Simulation summary

According to DFT (r2SCAN), monoclinic Na2Li2IrO4 [#12] has a highest spin moment of any atom of 0.538 μB.